{"formula": "Zn2SnO4", "sg": "P4122", "case": "interstitial Co, with the pure elements as reservoirs", "xc": "rev-vdW-DF2 with HSE06 band edges", "remark": "a lower state may be missing; the guest may have taken a host atom's site; not checked against measurements", "E_form (EF at midgap) [eV]": 0.01, "thermodynamically stable charge state at EF = E_VBM + Eg/2 [e]": 3}
{"formula": "reaction WH2Cp2* + O* → WH2(Cp)* + cyclo[CH(O)CHCHCHCH]* on W(110)", "xc": "harmonic transition-state theory on r²SCAN+rVV10//rev-vdW-DF2", "remark": "the same calculation in rev-vdW-DF2 missed its lab check on barriers; the saddle is only one stage's, and another may be higher; a lower path, on which other bonds change too, may exist; DFT didn't follow the whole path", "log10 of the site-normalized backward rate constant in s⁻¹ at unit coverages, 300 °C": 1.3}
{"formula": "zinc blende GaAs", "sg": "F-43m", "case": "C_{As}–V_{As} center, charge -1, spin 1/2, about C1 symmetry, nucleus: Ga with 3 As at 2.48 to 2.49 Å, with the most spin", "xc": "HSE", "remark": "this charge is never the stable one; the isotropic part lacks core polarization", "⁶⁹Ga A-tensor eigenvalue of least magnitude [MHz]": 1943, "middle principal value of A(⁶⁹Ga) by magnitude [MHz]": 1944, "gallium-69 hyperfine parameter along the principal axis of strongest coupling [MHz]": 2151}
{"formula": "[Au(C3H4N2)(H2O)3]³⁺(aq) ⇌ [Au(C3H4N2)(OH)(H2O)2]²⁺(aq) + H⁺(aq)", "case": "ligand, in any protonation state: pyrazole", "xc": "DLPNO-CCSD(T)/CBS//B3LYP-D4 plus ωB97M-V/SMD solvation with no outer waters and a literature proton hydration energy", "remark": "the same calculation in ωB97M-V/SMD missed its lab check; the method's mean absolute error on like measurements is 4.4 log units", "negative base-10 logarithm of the acid dissociation constant at 25 °C": -18.1}
{"formula": "non-crystalline In–Ga–Zn oxide with [In]:[Ga]:[Zn] = 5:1:6", "case": "O atom (bonded to 2 In and 2 Zn; to 1 In and 3 Zn without the defect; 2.29 Å from the defect) at an O vacancy with one H 2.7 Å away (charge -1; as H on metal; the missing O was bonded to 1 In and 3 Zn; the metals nearest to the vacant site are Zn at 1.6 Å, Zn at 1.8 Å, In at 2.0 Å, Zn at 2.2 Å and Zn at 3.1 Å)", "xc": "LAK on r²SCAN geometries", "remark": "such values missed their lab check; a learned potential made the glass; it may ionize in a larger cell; metals trap two of the electrons, and in HSE06 such forms are almost never as stable as charge +1", "nuclear quadrupole coupling constant C_Q of ¹⁷O [MHz]": 2.99}
{"formula": "Ru", "sg": "P63/mmc", "case": "Si-H pair (Si on Ru's site and interstitial H), 96-site supercell", "xc": "PBEsol on rescaled r²SCAN geometries", "remark": "not checked against measurements; only an order of magnitude, with no vibrational entropy", "log₁₀ K_pair at 100 °C (dilute-limit equilibrium ratio of pair concentration to the product of isolated-solute concentrations, all per host atom)": 1.6, "log₁₀ K_pair at 400 °C (dilute-limit equilibrium ratio of pair concentration to the product of isolated-solute concentrations, all per host atom)": 1.4}
{"formula": "alpha-Al2O3", "case": "Ge_{Al}–V_{O} center, net spin 0 μB at charge +1 and 1 μB at charge 0", "xc": "r²SCAN", "remark": "such barriers missed their lab check, and real ones can be far lower", "classical thermal barrier for electron capture from the 1D configuration-coordinate model, starting charge state +1 [eV]": 0.17, "Marcus barrier for electron capture in charge state +1 [eV]": 0.18, "non-radiative hole-capture barrier by Marcus theory, starting from charge state 0 [eV]": 2.42}
{"formula": "amorphous In-Ga mixed oxide with a molar In-to-Ga ratio of 1:5", "case": "Ga atom (bonded to 4 O; to 5 O without the defect; 2.42 Å from the defect) at an O vacancy (charge +2; the missing O was bonded to 4 Ga; nearest metals Ga at 2.1 Å, Ga at 2.3 Å, Ga at 2.4 Å, Ga at 2.7 Å and Ga at 3.1 Å)", "xc": "r²SCAN", "remark": "not checked against measurements; a learned potential made the glass; includes a lasting rearrangement of the glass; without the cell's charged background, about 0.2 eV higher per unit of positive charge; with the core hole its sign may differ", "initial-state gallium 1s core-electron binding energy minus its mean value in the film without defects [eV]": -0.02, "Ga 1s binding energy shift in the initial-state approximation, relative to the same atom without the defect [eV]": 0.04}
{"formula": "reaction Co(CH2CHCH2)(CO)3(g) + 1/2 CH3CH(CH3)OH(g) → Co(s) + 1/2 CH3C(CH3)O(g) + 3/2 CH2CCH2(g) + 3/2 CO2(g)", "xc": "RPBE//rev-vdW-DF2", "remark": "this method missed its lab check, putting depositions too far uphill", "ΔE_elec of reaction [eV]": 0.97, "free energy change of the reaction at 200 °C, 1 bar of each gas [eV]": -0.50, "free energy change of the reaction at 300 °C, 1 bar of each gas [eV]": -0.77, "free energy change of the reaction at 400 °C, 1 bar of each gas [eV]": -1.04}
{"formula": "Nb(CH3O)2Cl3 + CH3OH → Nb(CH3O)3Cl2 + HCl (gas-phase protonolysis)", "xc": "ωB97X-D3(BJ)", "length of the first reactant's niobium–chlorine bond undergoing reaction [Å]": 2.34, "BO_Mayer(Nb–Cl) of the reacting bond in reactant 1": 0.92, "Hirshfeld charge of Nb in the first reactant [e]": 0.82, "separation between the H and O atoms of the second reactant's reacting bond [Å]": 0.96, "H-O Mayer BO (reacting bond, reactant 2)": 0.98}
{"formula": "amorphous Ga-Zn oxide (Ga:Zn = 2:1)", "case": "O atom (bonded to 3 Ga; 3.64 Å from the defect) at interstitial H (charge +1; as a hydroxyl; nearest metals Ga at 2.3 Å, Zn at 2.5 Å, Zn at 2.5 Å, Ga at 2.9 Å and Ga at 3.1 Å)", "xc": "LAK on r²SCAN geometries", "remark": "such values missed their lab check; a learned potential made the glass", "nuclear quadrupole coupling constant C_Q of ¹⁷O [MHz]": -4.00}
{"formula": "interstitial O near the interfaces of the Si(110)/SiO2/HfO2 stack", "case": "1.1 Å into the amorphous SiO2 from interface 1, the upper (110) face of Si against SiO2, bonded to 2 Si at charge 0, bonded to 2 Si at charge -2", "xc": "HISS", "remark": "one site in one model; its rebonding leaves an atom further out short of a bond; the defect moves or rebonds away from this site; the same calculation in HSE06 missed its lab check", "effective correlation energy U (negative for negative-U behavior), charge state -1 [eV]": -4.37}
{"formula": "Ge(111):H (1 H per top Ge)", "case": "etch step (*Ge)SiCl3 + HF(g) + H2O(g) → *GeH + H2O(g) + SiCl3F(g) (HF breaking the last Si-Ge back bond, with H2O as the proton's relay), 1.25 nm² cell", "xc": "HSE06-D3(BJ)//r²SCAN+rVV10", "remark": "not checked against measurements", "coadsorption energy E_coads of both reactant molecules (negative = bound) [eV]": -0.75, "ΣE(isolated products) − ΣE(isolated reactants) [eV]": -0.46, "adsorbed product complex energy with respect to the isolated reactants [eV]": -0.96, "total desorption energy of the two gaseous products [eV]": 0.50}
{"formula": "NbAs", "sg": "I41md", "case": "free-standing 0.68 nm thick (112) film, 6 atomic layers, unlike faces with the top one Nb-terminated, with 3.2 N atoms/nm² adsorbed in an ordered layer on the top face, 300 K, current along [1-10]", "xc": "RPBE on rescaled r²SCAN geometries", "remark": "not checked against measurements; functionals differ widely on its moments; for the clean film: very sensitive to the Fermi level", "fraction of the adsorbate-free film's ballistic conductance along the same lattice direction": 2.01}
{"formula": "the reaction Rh(MeCp)(chd)* → Rh(MeCp)* + chd* on Rh(111) precovered with 10.2 H per nm²", "case": "1.57 nm² cell, chd: 1,3-cyclohexadiene", "xc": "harmonic transition-state theory on rev-vdW-DF2", "remark": "this method missed its lab check on clean surfaces' barriers; any barrier to entering the layer is left out; the saddle is mainly another motion than the bond's breaking; may be too fast, as any rise to the separated fragments isn't counted", "common logarithm of the reaction probability per surface collision from the gas phase at 300 °C, layer blocking not included": -5.8}
{"formula": "gas-phase dissociative ionization e⁻ + CrO2(OH)(OiPr) → CrO2(OiPr)⁺ (rearranged) + OH + 2 e⁻", "xc": "PBE0-D3(BJ)//ωB97X-D3(BJ)", "remark": "not checked against measurements", "thermodynamic energy threshold E_thr at 0 K [eV]": 11.59}